1. CH3⁺ + CCl3 + 2e⁻ fragmentation channel of gas-phase CH3CCl3 under electron impact, parent molecule: 1,1,1-trichloroethane: PBE0-D3(BJ)//ωB97X-D3(BJ) 0 K thermochemical threshold energy 13.47 eV
2. dissociative electron ionisation of an isolated SnH2(AsH3) molecule giving neutral SnH(AsH3), H⁺ and 2 outgoing electrons: r²SCAN-D4//ωB97X-D3(BJ) (remark: not checked against measurements) 0 K thermochemical threshold energy 16.20 eV
3. gas-phase ion-pair formation e⁻ + MoO2Cl(OiPr) → MoO2Cl⁻ + OiPr⁺ (rearranged) + e⁻: r²SCAN-D4//ωB97X-D3(BJ) (remark: not checked against measurements; a ground state's spin is unsure) 0 K thermochemical threshold energy 7.68 eV
4. gas-phase dissociative electron attachment e⁻ + ZnCl(OiPr) → Zn(OiPr) + Cl⁻: r²SCAN-D4//ωB97X-D3(BJ) (remark: not checked against measurements) 0 K thermochemical threshold energy 0.87 eV
5. dissociative electron ionisation of an isolated SbBr2 molecule giving neutral SbBr, Br⁺ and 2 outgoing electrons: B2GP-PLYP-D3(BJ)//ωB97X-D3(BJ) (remark: not checked against measurements) 0 K thermochemical threshold energy 14.32 eV
6. ion-pair production in the gas phase (e + IrHCl3 → IrHCl2⁺ + Cl⁻ + e): PBE0-D3(BJ)//ωB97X-D3(BJ) (remark: not checked against measurements) 0 K thermochemical threshold energy 8.48 eV
7. gas-phase dissociative ionization e⁻ + Al(NEt2) → Al + NEt2⁺ (rearranged) + 2 e⁻: CCSD(T)//ωB97X-D3(BJ) (remark: not checked against measurements) 0 K thermochemical threshold energy 8.85 eV
8. dissociative electron capture by gaseous HNiPr2 to give (CH3)2CHNHC(CH3)2⁻ and atomic hydrogen, parent molecule: diisopropylamine: PBE0-D3(BJ)//ωB97X-D3(BJ) (remark: not checked against measurements) 0 K thermochemical threshold energy 3.86 eV
9. electron-impact dissociative attachment of WF5 gas forming WF4 and F⁻: B2GP-PLYP-D3(BJ)//ωB97X-D3(BJ) (remark: not checked against measurements) 0 K thermochemical threshold energy 1.29 eV
10. the gas-phase dissociative electron attachment e⁻ + CoCl(NH2) → Co(NH2)⁻ + Cl: CCSD(T)//ωB97X-D3(BJ) (remark: not checked against measurements) 0 K thermochemical threshold energy 3.54 eV
11. dissociative electron capture by gaseous RhCl2Br to give RhCl2⁻ and atomic bromine: PBE0-D3(BJ)//ωB97X-D3(BJ) (remark: not checked against measurements; a ground state's spin is unsure) 0 K thermochemical threshold energy -1.59 eV
12. the gas-phase dissociative ionization e⁻ + Mo(NtBu)(NMe2)2 → Mo(NMe2)2⁺ + NtBu + 2 e⁻: PBE0-D3(BJ)//ωB97X-D3(BJ) (remark: not checked against measurements; a ground state's spin is unsure) 0 K thermochemical threshold energy 10.12 eV
13. process e⁻ + MnI(CO) → MnI⁻ + CO (DEA, gas phase): B2GP-PLYP-D3(BJ)//ωB97X-D3(BJ) (remark: not checked against measurements; spin-contaminated) 0 K thermochemical threshold energy -1.24 eV
14. fragmentation of gaseous Ge(SiH3)2 into Ge(SiH3) and SiH3⁻ upon electron capture: PBE0-D3(BJ)//ωB97X-D3(BJ) (remark: not checked against measurements) 0 K thermochemical threshold energy 1.16 eV
15. gas-phase electron-impact dissociative ionization e + SnHCl → SnH⁺ + Cl + 2e: PBE0-D3(BJ)//ωB97X-D3(BJ) (remark: not checked against measurements) 0 K thermochemical threshold energy 11.20 eV
16. gas-phase dissociative ionization e⁻ + HfF4(PMe3) → HfF3(PMe3)⁺ + F + 2 e⁻: B2GP-PLYP-D3(BJ)//ωB97X-D3(BJ) (remark: not checked against measurements) 0 K thermochemical threshold energy 12.23 eV
17. the gas-phase dissociative electron attachment e⁻ + EtCpH → C7H9 (SMILES C[CH]C1=CC=CC1) + H⁻, parent molecule: 1-ethylcyclopentadiene: r²SCAN-D4//ωB97X-D3(BJ) (remark: not checked against measurements) 0 K thermochemical threshold energy 2.34 eV
18. the gas-phase dissociative electron attachment e⁻ + SiH(SH) → SiH⁻ + SH: r²SCAN-D4//ωB97X-D3(BJ) (remark: not checked against measurements) 0 K thermochemical threshold energy 2.34 eV
19. gas-phase dissociative ionization e⁻ + Rh(MeCp)(C2H4) → Rh(MeCp) + C2H4⁺ + 2 e⁻: r²SCAN-D4//ωB97X-D3(BJ) (remark: not checked against measurements) 0 K thermochemical threshold energy 12.33 eV
20. gas-phase electron-impact dissociative ionization e + BH(OH)2 → B(OH)2⁺ + H + 2e: PBE0-D3(BJ)//ωB97X-D3(BJ) (remark: not checked against measurements) 0 K thermochemical threshold energy 11.18 eV
21. process e⁻ + WCl4(NH2) → WCl4⁻ + NH2 (DEA, gas phase): r²SCAN-D4//ωB97X-D3(BJ) (remark: not checked against measurements) 0 K thermochemical threshold energy 1.15 eV
22. gas-phase dissociative electron attachment e⁻ + SnH(NMe2) → Sn(NMe2) + H⁻: ωB97M-V//ωB97X-D3(BJ) (remark: not checked against measurements) 0 K thermochemical threshold energy 1.96 eV
23. formation of rearranged O2CH⁺ from Ir(O2CH) by electron impact in the gas phase (other products: Ir + 2e⁻): ωB97M-V//ωB97X-D3(BJ) (remark: not checked against measurements; a ground state's spin is unsure) 0 K thermochemical threshold energy 10.76 eV
24. process e⁻ + SiF2(NH2) → SiF2⁻ + NH2 (DEA, gas phase): CCSD(T)//ωB97X-D3(BJ) (remark: not checked against measurements) 0 K thermochemical threshold energy 2.27 eV
25. the gas-phase dissociative electron attachment e⁻ + RhOI → RhO + I⁻: PBE0-D3(BJ)//ωB97X-D3(BJ) (remark: not checked against measurements) 0 K thermochemical threshold energy -0.63 eV
26. gas-phase dissociative ionization e⁻ + (SiH2O)3 → H5O3Si3 (SMILES O1[SiH]O[SiH2]O[SiH2]1) + H⁺ + 2 e⁻, parent molecule: cyclotrisiloxane: ωB97M-V//ωB97X-D3(BJ) (remark: not checked against measurements) 0 K thermochemical threshold energy 17.50 eV
27. the gas-phase ion-pair formation e⁻ + SiMe2(NC4H8) → SiMe2⁻ + NC4H8⁺ (rearranged) + e⁻, ligand: pyrrolidino: CCSD(T)//ωB97X-D3(BJ) (remark: not checked against measurements) 0 K thermochemical threshold energy 7.67 eV
28. the gas-phase ion-pair formation e⁻ + MoClBr → MoBr⁺ + Cl⁻ + e⁻: CCSD(T)//ωB97X-D3(BJ) (remark: not checked against measurements) 0 K thermochemical threshold energy 8.46 eV
29. gas-phase dissociative ionization e⁻ + SiH(OEt) → SiH + OEt⁺ (rearranged) + 2 e⁻: CCSD(T)//ωB97X-D3(BJ) (remark: not checked against measurements) 0 K thermochemical threshold energy 11.00 eV
30. dissociative electron ionisation of an isolated RhCl2(OH) molecule giving neutral RhCl(OH), Cl⁺ and 2 outgoing electrons: PBE0-D3(BJ)//ωB97X-D3(BJ) (remark: not checked against measurements; a ground state's spin is unsure) 0 K thermochemical threshold energy 15.32 eV
31. electron-impact dissociative attachment of CF2BrI gas forming CF2I and Br⁻: B2GP-PLYP-D3(BJ)//ωB97X-D3(BJ) (remark: not checked against measurements) 0 K thermochemical threshold energy -0.63 eV
32. the gas-phase dissociative electron attachment e⁻ + Si(OH)(OMe)3 → Si(OMe)3⁻ + OH: ωB97M-V//ωB97X-D3(BJ) (remark: not checked against measurements) 0 K thermochemical threshold energy 4.41 eV